Computed values

Compound & Space group & Functional & Remark & Enthalpy of formation [eV per atom] \\
\hline
YScCTe & No. 187 & MS1 & - & -0.94 \\
Cs2RuBr6 (cesium ruthenium bromide) & No. 225 & r2SCAN & - & -1.33 \\
ZrWMo intermetallic & No. 107 & HSE06 & doubtful: it includes the strain energy of another functional's geometry & 0.02 \\
RbKAuAs & P21/m & PET-OMAD-S (machine-learned potential) & - & -0.46 \\
Ti4C2GeCd & No. 187 & r2SCAN & - & -0.80 \\
Ba4Se2STe & No. 47 & rev-vdW-DF2 & - & -2.09 \\
Ag2CdHfSe2Te2 & No. 42 & MACE-MPA-0 (machine-learned potential) & - & -0.47 \\
NiAuIn & F-43m & PBEsol & - & -0.05 \\
Ba2WO5 (barium tungsten oxide) & No. 15 & r2SCAN & - & -2.85 \\
GaInAsSb & No. 25 & PBEsol & - & -0.13 \\
RbNaAg2Se2 & P-3m1 & HSE06 & - & -0.76 \\
TiTa2Ru intermetallic & No. 139 & WC & doubtful: it includes the strain energy of another functional's geometry & -0.32 \\